water-solvated [Ni(OH)3(H2O)3] complex, spin-1/2 octahedral complex
functional: B3LYP-D4/C-PCM with 12 explicit outer waters
mean nickel–oxygen distance for coordinated OH⁻: 1.875 Å
mean Ni–O(water) bond distance: 2.118 Å
average number of hydrogen bonds donated to outer-sphere water molecules: 6.7
mean number of hydrogen bonds donated to the solute by outer-shell water molecules: 6

[Ni(OH)3(H2O)3]− in water, triplet state, octahedral geometry
functional: B3LYP-D4/C-PCM with 12 explicit outer waters
mean nickel–oxygen distance for coordinated OH⁻: 2.067 Å
mean Ni–O(water) bond distance: 2.168 Å
average number of hydrogen bonds donated to outer-sphere water molecules: 7.5
mean number of hydrogen bonds donated to the solute by outer-shell water molecules: 6.5